{"compound": "Pb3SeO6", "space_group": "P21/m", "method": "LDA", "m_e* [mₑ]": 1.11}
{"compound": "BaSr2Sn3O9", "space_group": "P4/mmm", "system": "(001) in-plane biaxial strain of -1.5%", "method": "PBEsol", "m_e* [mₑ]": 0.20}
{"compound": "Sn4S5Se3", "space_group": "R3m", "method": "LDA", "m_e* [mₑ]": 0.31}
{"compound": "AgCuBr2", "space_group": "R-3m", "method": "r²SCAN", "m_e* [mₑ]": 0.21}